Simulation summary

orthorhombic CuMgSr2 (Cmmm, no. 65)
functional: LDA
DOS near E_F (about ±0.4 eV): 0.829 states/eV per atom

CdZnS2 (R3m), -2.4% uniaxial strain along [0001]
functional: Stillinger-Weber (force field)
strain energy: 4.755 meV per atom
σ_uniaxial (tensile > 0): -2.924 GPa

ScTiAg2 (Pmma)
functional: r2SCAN
remark: doubtful: it includes the strain energy of another functional's geometry
formation enthalpy: -0.06 eV atom⁻¹

tetragonal AlCaBa2 (P4/mmm, no. 123), cell parameters taken from Sr2CaAl
functional: OFR2
DOS near E_F (about ±0.2 eV): 0.837 states/eV per atom

rhombohedral Lu2AsBi (R-3m, no. 166), cell parameters taken from La2AsBi
functional: HISS+SOC
calculated VBM–CBM gap: 0.00 eV

cubic PtFe2 (Fd-3m, no. 227)
functional: r2SCAN
volume per atom: 13.0 A^3/atom

rhombohedral Bi2CdK4 (R-3m, no. 166)
functional: r2SCAN
ρ_calc: 3.463 g/cm3
⟨d_NN⟩: 3.256 Å
lattice parameter a: 6.142 Å
lattice parameter c: 30.24 Å
mean radius of the first coordination shell around the bismuth site: 2.737 Å

monoclinic AlScB2N4 (Pm, no. 6)
functional: r2SCAN
volume per atom: 8.8 A^3/atom

tetragonal Sr4Cl3FAt4 (I-42m, no. 121)
functional: r²SCAN+D3(BJ)
remark: without LO-TO splitting
highest phonon wavenumber at q = 0 (without LO–TO splitting): 236 1/cm

tetragonal Ir2HfLa (P4/mmm, no. 123)
functional: SG4
formation enthalpy: -0.72 eV atom⁻¹

tetragonal AuNb3 (P4/mmm, no. 123)
functional: r2SCAN
DOS near E_F (about ±0.2 eV): 0.894 states/eV per atom
average Fermi velocity: 3.907 10⁵ m/s
orientationally averaged unscreened plasma frequency: 5.205 eV
in-plane Drude plasma frequency: 4.980 eV
free-carrier plasma energy in the c direction: 5.630 eV
direction-averaged resistivity scaling figure of merit (ρ_0λ): 8.881 10⁻¹⁶ Ω m²

Sc3AlN4 (I4/mmm), at 2.5 GPa
functional: r2SCAN
lattice parameter a: 4.423 Å
lattice parameter c: 8.715 Å
ρ_calc: 4.245 g/cm3
⟨d_NN⟩: 2.144 Å
minimum distance from N to its nearest neighbors: 2.075 Å
first-shell N bond distance (max.): 2.282 Å

tetragonal AsVO4 (I4_1/amd, no. 141)
functional: rSCAN
directional harmonic mean hole mass ⟨1/m_h*⟩⁻¹: 0.526 m0

rhombohedral SnGeO3 (R3, no. 146)
functional: r²SCAN+rVV10
formation enthalpy: -1.62 eV atom⁻¹

cubic Li3N (Pm-3m, no. 221), uniaxial strain ∥ [001]: -1%
functional: vdW-DF-cx
calculated VBM–CBM gap: 0.76 eV
measured: unstrained Li3N (P6/mmm): band gap = 2.2 eV (300 K)

Ru
functional: r2SCAN
bulk modulus B_0: 341 GPa
measured: bulk modulus = 320.8 GPa (300 K)